1. Si(CH3)F2–OSiH3 + HF·H3O⁺ (aqueous Si–O cleavage, low-k OSG cluster model), associative route in 1 M pre-associated etchant with 3 extra explicit solvent waters: r²SCAN-D4/SMD//B3LYP-D4 (remark: this method missed its lab check) G(product complex) − G(separated reactants) at 25 °C 28.3 kJ mol⁻¹
2. Ge-Si bond oxidation by H2O2 + F⁻ (aqueous, SiGe cluster model GeH3-SiH3), 1 mol dm⁻³ preassociated etchant, 3 further water molecules treated explicitly, oxidation in more than one elementary step: LC-ωPBE-D3(BJ)/SMD//B3LYP-D4 (remark: this method missed its lab check) G(product complex) − G(separated reactants) at 25 °C -393.9 kJ mol⁻¹
3. H3PO4 cleavage of the Si-O bond in Si(C2H5)(OH)2-OSiH3, a cluster model of a low-k film or silane monolayer, in aqueous solution, 3 added explicit waters, c(etchant) = 1 mol/L, along the associative path: r²SCAN-D4/SMD//B3LYP-D4 (remark: this method missed its lab check) G(product complex) − G(separated reactants) at 25 °C 20.7 kJ mol⁻¹
4. NH2O⁻ attack in aqueous solution that breaks the Si–Si bond of Si(OH)F-Si on a (100)-type edge of a ten-atom silicon cage passivated with hydrogen, 3 added explicit waters, c(etchant) = 1 mol/L, along the associative path: r²SCAN-D4/SMD//B3LYP-D4 (remark: this method missed its lab check) G(product complex) − G(separated reactants) at 25 °C -101.8 kJ mol⁻¹